BiInTe₂ [R3m, rhombohedral] | DFT-LDA (remark: without LO-TO splitting) | highest phonon wavenumber at q = 0 (without LO–TO splitting) 120 cm^-1